Simulation summary

Formula, Space group, Functional, Result
ZrNbTe4, P2/m, r2SCAN+rVV10, zirconium electric field gradient (V_zz) -5.95 ×10²¹ V/m²; EFG asymmetry parameter η at the Zr site 0.25; abs(C_Q) for Zr 25.3 MHz; position of the highest-frequency peak in the zirconium NQR spectrum 7.51 MHz; niobium electric field gradient (V_zz) -6.72 ×10²¹ V/m²; EFG asymmetry parameter η at the Nb site 0.33
CsRb3Zn2H8, P-3m1, r2SCAN meta-GGA, cesium electric field gradient (V_zz) -13.6 ×10²¹ V/m²; EFG asymmetry parameter η at the Cs site 0.00; abs(C_Q) for Cs 1.13 MHz; position of the highest-frequency peak in the cesium NQR spectrum 0.241 MHz; zinc electric field gradient (V_zz) 0.049 ×10²¹ V/m²; EFG asymmetry parameter η at the Zn site 0.00